wurtzite AlN with Sc on 50% of the cation sites, (0001) film at +1% biaxial strain, one quasi-random Al24Sc24N48 cell | r²SCAN (remark: the same calculation in r2SCAN+rVV10 missed its lab check) | electromechanical coupling factor kt²: 45.5 %
wz-AlN:Ga,Y with 8.33% Ga and 8.33% Y as percentages of all cation sites, no applied stress, one SQS realization with cell contents Al40Ga4Y4N48 | GGA-PBEsol (remark: the same calculation in r2SCAN+rVV10 missed its lab check) | electromechanical coupling factor kt²: 8.2 %
Sc-doped wurtzite GaN with Sc on 33.3% of cation sites, (0001) film, +3% epitaxial strain, one Ga32Sc16N48 SQS supercell | r²SCAN (remark: not checked against measurements) | electromechanical coupling factor kt²: 22.9 %
wurtzite Zn0.67Mg0.33O with La on 12.5% of the cation sites and compensating vacancies on 6.25% of the cation sites, stress-free, one quasi-random Zn23Mg16La6O48 cell | GGA-PBEsol (remark: not checked against measurements) | electromechanical coupling factor kt²: 9.8 %
Gd-doped wurtzite GaN with Gd on 41.7% of cation sites, no applied stress, one SQS realization with cell contents Ga28Gd20N48 | HSE06 (remark: not checked against measurements) | electromechanical coupling factor kt²: 9.6 %
wurtzite AlN with Sc on 8.33% of the cation sites, (0001) film at 0% biaxial strain, one quasi-random Al44Sc4N48 cell | LDA (remark: the same calculation in r2SCAN+rVV10 missed its lab check) | electromechanical coupling factor kt²: 11.1 %
wz-AlN:Li,Ta with 12.5% Li and 12.5% Ta as percentages of all cation sites, no applied stress, one SQS realization with cell contents Al36Li6Ta6N48 | r²SCAN (remark: the same calculation in r2SCAN+rVV10 missed its lab check; the gap is narrow, which makes responses unsure) | electromechanical coupling factor kt²: 7.4 %
wurtzite AlN with Y on 25% of the cation sites, stress-free, one quasi-random Al36Y12N48 cell | GGA-PBEsol (remark: the same calculation in r2SCAN+rVV10 missed its lab check) | electromechanical coupling factor kt²: 13.0 %
Sc-doped wurtzite AlN with Sc on 12.5% of cation sites, no applied stress, one SQS realization with cell contents Al42Sc6N48 | GGA-PBEsol (remark: the same calculation in r2SCAN+rVV10 missed its lab check) | electromechanical coupling factor kt²: 11.7 %
wz-AlN:Zn,Ge with 8.33% Zn and 8.33% Ge as percentages of all cation sites, no applied stress, one SQS realization with cell contents Al40Zn4Ge4N48 | LDA (remark: the same calculation in r2SCAN+rVV10 missed its lab check) | electromechanical coupling factor kt²: 6.5 %
wz-AlN:Zn,Ti with 8.33% Zn and 8.33% Ti as percentages of all cation sites, (0001) film, +3% epitaxial strain, one Al40Zn4Ti4N48 SQS supercell | GGA-PBEsol (remark: the same calculation in r2SCAN+rVV10 missed its lab check) | electromechanical coupling factor kt²: 21.8 %
wurtzite AlN with Gd on 8.33% of the cation sites, (0001) film at +1% biaxial strain, one quasi-random Al44Gd4N48 cell | GGA-PBEsol (remark: the same calculation in r2SCAN+rVV10 missed its lab check) | electromechanical coupling factor kt²: 11.6 %
wz-AlN:Mg,Ge with 25% Mg and 25% Ge as percentages of all cation sites, no applied stress, one SQS realization with cell contents Al24Mg12Ge12N48 | HSE06 (remark: the same calculation in r2SCAN+rVV10 missed its lab check) | electromechanical coupling factor kt²: 5.6 %
wz-AlN:Mg,Ta with 25% Mg and 12.5% Ta as percentages of all cation sites, no applied stress, one SQS realization with cell contents Al30Mg12Ta6N48 | LDA (remark: the same calculation in r2SCAN+rVV10 missed its lab check) | electromechanical coupling factor kt²: 18.9 %
wurtzite AlN doped with Hf (18.8% of cation sites), charge-compensated by cation vacancies (6.25% of cation sites), no applied stress, one SQS realization with cell contents Al36Hf9N48 | r²SCAN (remark: the same calculation in r2SCAN+rVV10 missed its lab check) | electromechanical coupling factor kt²: 21.2 %
w-AlN with 12.5% of the cation sites occupied by Mg and 12.5% by Hf (dopants filling adjacent c-planes in sequence), fully relaxed Al36Mg6Hf6N48 supercell | GGA-PBEsol (remark: the same calculation in r2SCAN+rVV10 missed its lab check) | electromechanical coupling factor kt²: 6.5 %
wurtzite AlN alloyed with Y at 16.7% of cation sites, where Y-containing and Y-free basal cation planes alternate, fully relaxed Al40Y8N48 supercell | r²SCAN (remark: the same calculation in r2SCAN+rVV10 missed its lab check) | electromechanical coupling factor kt²: 7.9 %
Sc-doped wurtzite AlN with Sc on 25% of cation sites, (0001) film, +3% epitaxial strain, one Al36Sc12N48 SQS supercell | r²SCAN (remark: the same calculation in r2SCAN+rVV10 missed its lab check) | electromechanical coupling factor kt²: 30.1 %
wurtzite Al0.75Sc0.25N with Ti on 8.33% of the cation sites and C on 8.33% of the anion sites, stress-free, one quasi-random Al32Sc12Ti4C4N44 cell | GGA-PBEsol (remark: the same calculation in r2SCAN+rVV10 missed its lab check) | electromechanical coupling factor kt²: 22.5 %
hexagonal wurtzite ZnO, film orientation (0001), biaxial strain ε = -2% | r²SCAN+rVV10 (remark: not checked against measurements) | electromechanical coupling factor kt²: 5.3 %
Ga-doped wurtzite Al0.67Sc0.33N with Ga on 16.7% of cation sites, (0001) film, -3% epitaxial strain, one Al24Sc16Ga8N48 SQS supercell | r²SCAN+rVV10 (remark: this method missed its lab check) | electromechanical coupling factor kt²: 5.4 %
wz-AlN:Zn,Mo with 12.5% Zn and 4.17% Mo as percentages of all cation sites, no applied stress, one SQS realization with cell contents Al40Zn6Mo2N48 | GGA-PBEsol (remark: the same calculation in r2SCAN+rVV10 missed its lab check; the gap is narrow, which makes responses unsure) | electromechanical coupling factor kt²: 7.7 %
wurtzite Al0.67Sc0.33N with Ca on 8.33% of the cation sites and O on 8.33% of the anion sites, stress-free, one quasi-random Al28Sc16Ca4N44O4 cell | HSE06 (remark: the same calculation in r2SCAN+rVV10 missed its lab check) | electromechanical coupling factor kt²: 20.4 %
wz-AlN:Sr,Ti with 12.5% Sr and 12.5% Ti as percentages of all cation sites, no applied stress, one SQS realization with cell contents Al36Sr6Ti6N48 | LDA (remark: the same calculation in r2SCAN+rVV10 missed its lab check) | electromechanical coupling factor kt²: 6.5 %
Ga-doped wurtzite Al0.75Sc0.25N with Ga on 8.33% of cation sites, (0001) film, -2% epitaxial strain, one Al32Sc12Ga4N48 SQS supercell | r²SCAN (remark: the same calculation in r2SCAN+rVV10 missed its lab check) | electromechanical coupling factor kt²: 6.8 %
Lu-doped wurtzite AlN with Lu on 16.7% of cation sites, no applied stress, one SQS realization with cell contents Al40Lu8N48 | r²SCAN (remark: the same calculation in r2SCAN+rVV10 missed its lab check) | electromechanical coupling factor kt²: 10.4 %
wurtzite AlN with Mg on 8.33% of the cation sites and Ti on 8.33% of the cation sites, (0001) film at +2% biaxial strain, one quasi-random Al40Mg4Ti4N48 cell | r²SCAN+rVV10 (remark: this method missed its lab check) | electromechanical coupling factor kt²: 17.7 %
Y-doped wurtzite GaN with Y on 8.33% of cation sites, (0001) film, -2% epitaxial strain, one Ga44Y4N48 SQS supercell | r²SCAN (remark: not checked against measurements) | electromechanical coupling factor kt²: 1.4 %
wz-GaN:Zn,Zr with 8.33% Zn and 8.33% Zr as percentages of all cation sites, (0001) film, 0% epitaxial strain, one Ga40Zn4Zr4N48 SQS supercell | r²SCAN+rVV10 (remark: not checked against measurements) | electromechanical coupling factor kt²: 3.6 %
wz-Al0.75Sc0.25N:Mg,Zr with 8.33% Mg and 8.33% Zr as percentages of all cation sites, no applied stress, one SQS realization with cell contents Al28Sc12Zr4Mg4N48 | LDA (remark: the same calculation in r2SCAN+rVV10 missed its lab check) | electromechanical coupling factor kt²: 32.2 %
wz-AlN:In,La with 8.33% In and 8.33% La as percentages of all cation sites, no applied stress, one SQS realization with cell contents Al40In4La4N48 | r²SCAN+rVV10 (remark: this method missed its lab check) | electromechanical coupling factor kt²: 6.1 %
wz-AlN:Li,Si with 4.17% Li and 8.33% Si as percentages of all cation sites, no applied stress, one SQS realization with cell contents Al42Si4Li2N48 | r²SCAN+rVV10 (remark: this method missed its lab check) | electromechanical coupling factor kt²: 6.7 %